Computed values

At the r²SCAN level, the (101) surface of CaWO4 in I41/a (ending in CaO over O, from the bulk band edges) shows an ionization energy of 6.42 eV.
According to r²SCAN, the (01-12) facet of In<sub>4</sub>Ba<sub>3</sub>O<sub>9</sub> in R32 (terminated by a half-occupied layer of BaO over O, from the bulk band edges) has an ionization energy of 4.44 eV.
According to r²SCAN, the (103) facet of Hg-1212 in P4/mmm (terminated by a half-occupied layer of CaHg over CuO, from the bulk band edges) has an ionization energy of 3.28 eV.
According to HSE06, the (110) facet of VNa<sub>3</sub>OS<sub>3</sub> in Cmc2<sub>1</sub> (terminated by NaS over Na, from the bulk band edges) has an ionization energy of 6.01 eV.
At the r²SCAN level, the (0001) surface of BaAg2MgV2O8 in P-3 (ending in half a plane of Ba over O, from the bulk band edges) shows an ionization energy of 5.18 eV.
At the r2SCAN+rVV10 level, the (21-30) surface of wurtzite CdTe in P63mc (ending in CdTe over CdTe, from the bulk band edges) shows an ionization energy of 5.50 eV. When CdTe (F-43m) is measured, the ionisation energy is 5.8 eV.
According to r²SCAN, the (100) facet of SnZr<sub>3</sub>O<sub>8</sub> in P-43m (terminated by 2 O over 2 Zr, from the bulk band edges) has an ionization energy of 8.01 eV.
According to r²SCAN, the (001) facet of Ca<sub>2</sub>BaGe<sub>3</sub>O<sub>9</sub> in P-1 (terminated by O over 2 O, from the bulk band edges) has an ionization energy of 6.00 eV.